First-principles data

* gaseous OF2, name: oxygen difluoride: B2GP-PLYP-D3(BJ)//ωB97X-D3(BJ) (remark: not checked against measurements) ionisation energy (vertical) 13.44 eV, adiabatic electron affinity (anion optimises to a greatly stretched structure) 2.58 eV, VDE (pronounced bond lengthening in the anion) 4.12 eV
* gaseous TaCl4(acac), name: (acetylacetonato)tetrachlorotantalum: PBE0-D3(BJ)//ωB97X-D3(BJ) (remark: not checked against measurements) ionisation energy (vertical) 9.42 eV, adiabatic ionization energy (AIE) 8.88 eV, EA_v 2.03 eV, adiabatic electron affinity 2.34 eV, vertical photodetachment energy of the anion 2.65 eV
* gaseous Ru(CO)2, name: dicarbonylruthenium: PBE0-D3(BJ)//ωB97X-D3(BJ) (remark: not checked against measurements) ionisation energy (vertical) 7.56 eV, adiabatic ionization energy (AIE) 7.44 eV, EA_v 0.99 eV, adiabatic electron affinity 1.37 eV, vertical photodetachment energy of the anion 1.97 eV
* gaseous W(CO)5(CNMe), name: pentacarbonyl(methyl isocyanide)tungsten: B2GP-PLYP-D3(BJ)//ωB97X-D3(BJ) (remark: not checked against measurements) ionisation energy (vertical) 7.74 eV, adiabatic ionization energy (AIE) 7.68 eV
* gaseous RuH2(PF3)3, name: dihydridotris(trifluorophosphine)ruthenium: PBE0-D3(BJ)//ωB97X-D3(BJ) (remark: not checked against measurements) ionisation energy (vertical) 9.68 eV, AIE (cation rearranges) 8.02 eV, EA_v 1.63 eV, adiabatic electron affinity 2.27 eV, vertical photodetachment energy of the anion 3.15 eV
* gaseous AlMe2(Me-amd), name: (N,N'-dimethylacetamidinato)dimethylaluminium: ωB97M-V//ωB97X-D3(BJ) (remark: not checked against measurements) ionisation energy (vertical) 8.03 eV, adiabatic ionization energy (AIE) 7.70 eV
* gaseous Ga(SH), name: (sulfanyl)gallium: PBE0-D3(BJ)//ωB97X-D3(BJ) (remark: not checked against measurements) ionisation energy (vertical) 8.81 eV, adiabatic ionization energy (AIE) 8.81 eV, EA_v 0.26 eV, adiabatic electron affinity 0.35 eV, vertical photodetachment energy of the anion 0.39 eV
* gaseous Rh(Me-amd)2, name: bis(N,N'-dimethylacetamidinato)rhodium: ωB97M-V//ωB97X-D3(BJ) (remark: not checked against measurements) ionisation energy (vertical) 6.56 eV, EA_v 0.29 eV, adiabatic electron affinity 0.58 eV, vertical photodetachment energy of the anion 0.72 eV
* gaseous Ge(vinyl)2, name: divinylgermanium: CCSD(T)//ωB97X-D3(BJ) (remark: not checked against measurements) ionisation energy (vertical) 8.45 eV, adiabatic ionization energy (AIE) 7.95 eV, EA_v 0.81 eV, adiabatic electron affinity 0.98 eV, vertical photodetachment energy of the anion 0.96 eV
* gaseous Ge(NH2), name: amidogermanium: B2GP-PLYP-D3(BJ)//ωB97X-D3(BJ) (remark: not checked against measurements) ionisation energy (vertical) 6.85 eV, adiabatic ionization energy (AIE) 6.81 eV, adiabatic electron affinity 0.16 eV, vertical photodetachment energy of the anion 0.46 eV
* gaseous BMe(NH2)2, name: diamino(methyl)borane: B2GP-PLYP-D3(BJ)//ωB97X-D3(BJ) ionisation energy (vertical) 9.21 eV
* gaseous AsFCl, name: chlorofluoroarsenic: r2SCAN-D4//ωB97X-D3(BJ) (remark: not checked against measurements) ionisation energy (vertical) 8.98 eV, adiabatic ionization energy (AIE) 8.87 eV, EA_v 1.10 eV, adiabatic electron affinity 1.33 eV, vertical photodetachment energy of the anion 1.48 eV
* gaseous TiF2Cl, name: chlorodifluorotitanium: PBE0-D3(BJ)//ωB97X-D3(BJ) ionisation energy (vertical) 9.59 eV
* gaseous iBu, name: isobutyl radical: r2SCAN-D4//ωB97X-D3(BJ) (remark: not checked against measurements) ionisation energy (vertical) 8.40 eV, AIE (cation rearranges) 6.47 eV, vertical photodetachment energy of the anion 0.31 eV
* gaseous BMe(NEt2), name: (diethylamido)(methyl)boron: B2GP-PLYP-D3(BJ)//ωB97X-D3(BJ) (remark: not checked against measurements) ionisation energy (vertical) 6.77 eV, adiabatic ionization energy (AIE) 5.36 eV
* gaseous TiCl(OH)2, name: chlorodihydroxotitanium: ωB97M-V//ωB97X-D3(BJ) (remark: not checked against measurements) ionisation energy (vertical) 8.41 eV, adiabatic ionization energy (AIE) 8.09 eV, EA_v 0.36 eV
* gaseous MoMeF2, name: difluoro(methyl)molybdenum: r2SCAN-D4//ωB97X-D3(BJ) (remark: not checked against measurements) ionisation energy (vertical) 8.62 eV, adiabatic ionization energy (AIE) 8.30 eV, EA_v 0.60 eV, adiabatic electron affinity 0.98 eV, vertical photodetachment energy of the anion 1.82 eV
* gaseous COS, name: carbonyl sulfide: CCSD(T)//ωB97X-D3(BJ) ionisation energy (vertical) 11.26 eV, adiabatic ionization energy (AIE) 11.13 eV
* gaseous Hf(OMe)4, name: tetramethoxohafnium: B2GP-PLYP-D3(BJ)//ωB97X-D3(BJ) (remark: not checked against measurements) ionisation energy (vertical) 9.45 eV, adiabatic ionization energy (AIE) 9.17 eV
* gaseous Se(SH), name: (sulfanyl)selenium: r2SCAN-D4//ωB97X-D3(BJ) (remark: not checked against measurements) ionisation energy (vertical) 9.07 eV, EA_v 1.69 eV, adiabatic electron affinity 1.83 eV, vertical photodetachment energy of the anion 1.91 eV
* gaseous Rh(MeCp)(cod), name: (1,5-cyclooctadiene)(methylcyclopentadienyl)rhodium: B2GP-PLYP-D3(BJ)//ωB97X-D3(BJ) (remark: not checked against measurements) ionisation energy (vertical) 6.94 eV, adiabatic ionization energy (AIE) 6.62 eV
* gaseous TiF4(CO), name: carbonyltetrafluorotitanium: r2SCAN-D4//ωB97X-D3(BJ) (remark: not checked against measurements) ionisation energy (vertical) 13.18 eV, EA_v 0.50 eV, adiabatic electron affinity 1.14 eV, vertical photodetachment energy of the anion 1.94 eV
* gaseous SeCl2, name: selenium dichloride: CCSD(T)//ωB97X-D3(BJ) (remark: not checked against measurements) ionisation energy (vertical) 9.35 eV, adiabatic ionization energy (AIE) 9.29 eV, EA_v 0.64 eV, vertical photodetachment energy of the anion 3.74 eV
* gaseous WOF4, name: tetrafluorooxotungsten: PBE0-D3(BJ)//ωB97X-D3(BJ) (remark: not checked against measurements) ionisation energy (vertical) 13.87 eV, adiabatic ionization energy (AIE) 12.68 eV, EA_v 1.85 eV, adiabatic electron affinity 2.30 eV, vertical photodetachment energy of the anion 2.97 eV
* gaseous GeMeF, name: fluoro(methyl)germanium: ωB97M-V//ωB97X-D3(BJ) (remark: not checked against measurements) ionisation energy (vertical) 9.28 eV, adiabatic ionization energy (AIE) 9.02 eV, EA_v 0.45 eV, adiabatic electron affinity 0.58 eV, vertical photodetachment energy of the anion 0.68 eV
* gaseous ZnEt(tBu), name: (tert-butyl)(ethyl)zinc: r2SCAN-D4//ωB97X-D3(BJ) (remark: this method's mean absolute error is over its lab check's limit) ionisation energy (vertical) 7.78 eV
* gaseous MoO(OMe), name: methoxooxomolybdenum: PBE0-D3(BJ)//ωB97X-D3(BJ) (remark: not checked against measurements) ionisation energy (vertical) 7.84 eV, adiabatic ionization energy (AIE) 7.71 eV, EA_v 0.73 eV, adiabatic electron affinity 0.79 eV, vertical photodetachment energy of the anion 0.81 eV
* gaseous Nb(NH2)3, name: triamidoniobium: B2GP-PLYP-D3(BJ)//ωB97X-D3(BJ) (remark: not checked against measurements) ionisation energy (vertical) 6.41 eV, adiabatic ionization energy (AIE) 5.68 eV
* gaseous TeMe2, name: dimethyltellurium: CCSD(T)//ωB97X-D3(BJ) (remark: not checked against measurements) ionisation energy (vertical) 7.85 eV, adiabatic ionization energy (AIE) 7.83 eV
* gaseous WOCl3, name: trichlorooxotungsten: PBE0-D3(BJ)//ωB97X-D3(BJ) (remark: not checked against measurements) ionisation energy (vertical) 8.44 eV, adiabatic ionization energy (AIE) 7.99 eV, EA_v 1.99 eV, adiabatic electron affinity 2.36 eV, vertical photodetachment energy of the anion 2.87 eV
* gaseous AlMe2(CH2Ph), name: (benzyl)dimethylaluminium: ωB97M-V//ωB97X-D3(BJ) ionisation energy (vertical) 8.10 eV, adiabatic ionization energy (AIE) 7.53 eV
* gaseous MeCp, name: methylcyclopentadienyl radical: r2SCAN-D4//ωB97X-D3(BJ) (remark: not checked against measurements) ionisation energy (vertical) 7.93 eV, EA_v 1.30 eV, vertical photodetachment energy of the anion 1.70 eV